Calculated properties

Compound & Space group & Functional & Remark & Magnetic moment [Bohr magnetons per atom] \\
\hline
CuErS$_2$ & Pnma & r2SCAN+rVV10 & 4f moments left out & 0.00 \\
TiGe & Pnma & r2SCAN meta-GGA & - & 0.00 \\